Simulation summary

compound  symmetry  theory  B_0 [GPa]
cubic potassium sulfide (K2S)  Fm-3m  PET-OMAD-S (machine-learned potential)  19